We ran transition-state theory on ωB97M-V//r2SCAN+rVV10 on the reaction Mo(CO)6 → Mo(CO)5* + CO on (101) surface of α-cristobalite SiO2 with 4.9 Si–H bonds per nm² (1.63 nm² cell, gas at 10 Pa) (remark: r2SCAN+rVV10 missed its lab check on sticking probabilities; a lower path may exist; the saddle may be that of another motion) and found that its Arrhenius activation energy referenced to the adsorbed state at 250 °C is 1.42 eV, its log10(k/s⁻¹) from the adsorbed state at 250 °C is -0.4, its log10 of the reverse rate constant in s⁻¹ at 250 °C is 8.0 and its log10 of the reactive sticking coefficient at 250 °C is -13.6. We ran transition-state theory on rev-vdW-DF2//r2SCAN+rVV10 on the reaction RuCpEt(CO)2 → Ru(C5H5)Et(CO)* + CO* (RuCpEt(CO)2 = dicarbonyl(cyclopentadienyl)(ethyl)ruthenium) at a full inhibitor layer of butanethiol (bound by BuSH → C4H9S* + ½ H2; 6.1 per nm²), less one molecule per cell, on bare Cu(111) (1.48 nm² cell, gas at 10 Pa) (remark: not checked against measurements; with estimated vibrations) and found that its Arrhenius activation energy referenced to the adsorbed state at 250 °C is 3.10 eV, its log10(k/s⁻¹) from the adsorbed state at 250 °C is -17.7, its log10 of the reverse rate constant in s⁻¹ at 250 °C is 10.2 and its lg(r_f / s⁻¹) per site, reverse reaction excluded, T = 250 °C is -28.1. We ran transition-state theory on r2SCAN+rVV10 on the reaction [C3H7O]* + Hf(NMe2)4 → NMe2* + [C3H7O]Hf(NMe2)3 (Hf(NMe2)4 = tetrakis(dimethylamido)hafnium) at a full inhibitor layer of isopropanol (bound by iPrOH + OH* → C3H7O* + H2O; 5.0 per nm²) on amorphous HfO2 with 6.7 OH per 100 Å² of surface (1.19 nm² cell, gas at 10 Pa) (remark: not checked against measurements; from a constrained structure, not a true saddle; one patch of a glass that a learned potential made; the top may be a constrained point on the way into the layer; with estimated vibrations) and found that its Arrhenius activation energy referenced to the adsorbed state at 250 °C is 2.58 eV, its log10(A / s⁻¹) for the reaction from the adsorbed state at 250 °C is 7.5, its log10(k/s⁻¹) from the adsorbed state at 250 °C is -17.3, its log10 of the reverse rate constant in s⁻¹ at 250 °C is -4.8 and its log10 of the reactive sticking coefficient at 250 °C is -30.4. When the reaction C4H7O* + H2 → butanal + H* at a full inhibitor layer of butanal (bound by butanal → C4H7O* + ½ H2; 5.6 per nm²) on bare (100) face of TiN (1.78 nm² cell, gas at 10 Pa) is calculated with transition-state theory on optB88-vdW//r2SCAN+rVV10 (remark: r2SCAN+rVV10 missed its lab check on layers' densities and losses), the Arrhenius activation energy referenced to the adsorbed state at 250 °C is 0.74 eV, the log10(k/s⁻¹) from the adsorbed state at 250 °C is 5.4, the log10 of the reverse rate constant in s⁻¹ at 250 °C is 11.9, the E_a for desorption of the gaseous product (Arrhenius, 250 °C) is 1.12 eV, the base-10 logarithm of the product desorption rate constant in s⁻¹ at 250 °C is 8.2 and the log10 of the reactive sticking coefficient at 250 °C is -13.6.